Simulation summary

According to r²SCAN with hybrid band edges, the Ho0.7Tb0.3O1.5–GaN interface (remark: a learned potential made the glass; 4f levels left out) has a valence band offset (barrier for holes from the semiconductor into the insulator) of 1.021 eV.
At the r²SCAN with HSE06 band edges level, crystalline HfZrN2 on amorphous ZrO2 with 2 O/nm² between them (remark: a learned potential made the glass; doubtful) shows a φBp of 4.143 eV.
At the r²SCAN with HSE06 band edges level, HfO2 with a Mg metal gate (remark: a learned potential made the glass; doubtful) shows a φBp of 4.643 eV.
According to r²SCAN with HSE06 band edges, ZrO2 with a Mg3Zn metal gate (remark: a learned potential made the glass; doubtful) has a φBp of 4.384 eV.
According to r²SCAN+rVV10 with HSE06 band edges, LaSb(100) on PbF2(110) (remark: this method failed a lab check: a barrier's change between two metals on one substrate) has a φBp of 3.99 eV.
At the r²SCAN with HSE06 band edges level, SiO2 with an Al3Sn metal gate (remark: a learned potential made the glass; doubtful) shows a φBp of 5.12 eV.
According to r²SCAN with HSE06 band edges, HfSiO4 with a crystalline Os3Pt metal gate, interfacial oxygen 2 nm⁻² (remark: a learned potential made the glass; doubtful) has a φBp of 3.394 eV.
According to r²SCAN with hybrid band edges, the Ge0.9Ta0.1O2.05–GaN interface (remark: a learned potential made the glass) has a valence band offset (barrier for holes from the semiconductor into the insulator) of 2.32 eV.
At the r²SCAN with hybrid band edges level, the Al0.5Si0.5O1.5N0.17–GaN interface (remark: a learned potential made the glass) shows a valence band offset (barrier for holes from the semiconductor into the insulator) of 1.074 eV.
At the r²SCAN with hybrid band edges level, the Zn0.9Ga0.1O0.76N0.19–GaN interface (remark: a learned potential made the glass) shows a valence band offset (barrier for holes from the semiconductor into the insulator) of -0.10 eV.
According to r²SCAN with hybrid band edges, the Dy2Sr2O5–GaN interface (remark: a learned potential made the glass; 4f levels left out) has a valence band offset (barrier for holes from the semiconductor into the insulator) of 0.598 eV.
At the r²SCAN with HSE06 band edges level, Al2O3 with a Nb3W metal gate (remark: a learned potential made the glass; doubtful) shows a φBp of 4.504 eV.
At the r²SCAN with hybrid band edges level, the La0.8Dy0.2O1.5–4H-SiC interface (remark: a learned potential made the glass; 4f levels left out) shows a valence band offset (barrier for holes from the semiconductor into the insulator) of 1.759 eV.
According to r²SCAN with hybrid band edges, the Lu0.7Ba0.3O1.35–4H-SiC interface (remark: a learned potential made the glass) has a valence band offset (barrier for holes from the semiconductor into the insulator) of 1.847 eV.
At the r²SCAN with HSE06 band edges level, Tl3W on amorphous HfSiO4 (remark: a learned potential made the glass; doubtful) shows a φBp of 4.778 eV.
According to r²SCAN with HSE06 band edges, HfO2 with a crystalline Mo3Zr metal gate, interfacial oxygen 4.5 nm⁻² (remark: a learned potential made the glass; doubtful) has a φBp of 3.921 eV.
At the r²SCAN with HSE06 band edges level, Pt3W on amorphous SiO2 (remark: a learned potential made the glass; doubtful) shows a φBp of 4.387 eV.
According to r²SCAN with HSE06 band edges, ZrO2 with a crystalline WC metal gate, interfacial oxygen 7 nm⁻² (remark: a learned potential made the glass; doubtful) has a φBp of 3.712 eV.
At the r²SCAN with hybrid band edges level, the Mg0.6Al0.4O1.03N0.11–GaN interface (remark: a learned potential made the glass) shows a valence band offset (barrier for holes from the semiconductor into the insulator) of 0.864 eV.
According to r²SCAN with HSE06 band edges, HfO2 with a crystalline ZrN metal gate, interfacial oxygen 7 nm⁻² (remark: a learned potential made the glass; doubtful) has a φBp of 3.481 eV.
At the r²SCAN with HSE06 band edges level, crystalline Ti3WN4 on amorphous Al2O3 with 4.5 O/nm² between them (remark: a learned potential made the glass; doubtful) shows a φBp of 3.072 eV.
According to r²SCAN with hybrid band edges, the Sc0.8Nb0.2O1.7–4H-SiC interface (remark: a learned potential made the glass) has a valence band offset (barrier for holes from the semiconductor into the insulator) of 2.281 eV.
At the r²SCAN with hybrid band edges level, the Al2Sn2O7–GaN interface (remark: a learned potential made the glass) shows a valence band offset (barrier for holes from the semiconductor into the insulator) of 1.279 eV.
According to r²SCAN with hybrid band edges, amorphous Nb0.7Ga0.3O2.2 on GaN (remark: a learned potential made the glass) has a valence band offset (barrier for holes from the semiconductor into the insulator) of 1.368 eV.